When copper [Fm-3m] (under uniaxial compression along [111], all other stress components relaxed) is calculated with DFT (r2SCAN), the distance between the Cu-Cu neighbours that the load stretches most (at 0% compressive strain) is 2.527 Å, the distance between the Cu-Cu neighbours that the load stretches most (at 0.8% compressive strain) is 2.532 Å, the distance between the Cu-Cu neighbours that the load stretches most (at 2% compressive strain) is 2.541 Å, the distance between the Cu-Cu neighbours that the load stretches most (at 4% compressive strain) is 2.558 Å, the distance between the Cu-Cu neighbours that the load stretches most (at 6% compressive strain) is 2.578 Å and the distance between the Cu-Cu neighbours that the load stretches most (at 8% compressive strain) is 2.603 Å.